We ran harmonic transition-state theory on rev-vdW-DF2 on the reaction Ti(N(CH3)2)2Cp(NH)* → Ti(N(CH3)2)Cp(NH)* + N(CH3)2* on N/Ti-terminated TiN(100) (remark: this method missed its lab check on barriers) and found that its log10 of the forward rate coefficient in s⁻¹ at 200 °C is 7.3, its log10 of the forward rate coefficient in s⁻¹ at 300 °C is 8.3, its log10 of the forward rate coefficient in s⁻¹ at 400 °C is 9.0 and its log10 of the site-normalized backward rate constant in s⁻¹ at unit coverages, 300 °C is 1.2.
When CsCl-type ruthenium monosilicide [Pm-3m] (relaxed using the r2SCAN functional) is calculated with LAK, the average Fermi velocity is 12.1 ×10⁵ m/s.
When the gas-phase dissociation IrF3(OH) → IrF2(OH) + F is calculated with CCSD(T)//ωB97X-D3(BJ) (remark: not checked against measurements), the energy required to break the bond at T = 0 K is 3.68 eV.
When zirconia (ZrO2) [P42/nmc] (tetragonal structure, in tension along [001], other stresses relaxed) is calculated with PBEsol (remark: not checked against measurements; in r2SCAN an instability sets in before the peak), the engineering strain corresponding to the ideal tensile strength is 15 %.
We ran RPBE on r2SCAN+rVV10 geometries on one Ir atom on free-standing monolayer h-BN with a four-atom hole (one N and its three neighbours) whose 6 rim atoms are replaced by O (remark: not checked against measurements; assumes that the spin changes freely) and found that its barrier to cross the sheet from its landing position is 1.09 eV.
We ran r2SCAN on Ru substituted at the W position in non-crystalline W2C (averaged over sites) (remark: a learned potential made the glass) and found that its Ru Bader charge is -0.10 e, its Bader volume of Ru is 14.8 Å³, its m_Ru is 0.0 μB and its distance from Ru to its nearest neighbor is 2.13 Å.
When calcium rhodium boride (Ca2Rh5B4) [Fmmm] (r2SCAN-optimized geometry with lattice parameters a < b < c) is calculated with r2SCAN + Boltzmann transport with a constant relaxation time (remark: this method missed its lab check on Hall coefficients for a constant mean free path), the weak-field ordinary Hall coefficient at 295 K with the magnetic field along the a axis is 4.07 ×10⁻¹⁰ m³/C, the normal Hall coefficient at 295 K (low field along b, negative for n-type conduction) is 6.59 ×10⁻¹⁰ m³/C, the normal Hall coefficient at 295 K in a weak magnetic field parallel to c (negative for n-type conduction) is 4.91 ×10⁻¹⁰ m³/C and the direction-averaged ordinary low-field Hall coefficient RH at 295 K (negative for electrons) is 5.19 ×10⁻¹⁰ m³/C.
When the reaction Rh(acac)3* → Rh(CH3C(O)CC(CH3)O)(acac)2* + H* on Al/Rh-terminated RhAl(110) (acac: acetylacetonate) is calculated with rev-vdW-DF2, the transition-state C–H bond length for the bond being broken is 1.75 Å, the magnitude of the TS imaginary frequency with the slab atoms held fixed is 778 1/cm, the total net Bader charge of the adsorbed species in the TS geometry is -1.25 e and the zero-point energy correction to the forward activation energy is -0.15 eV.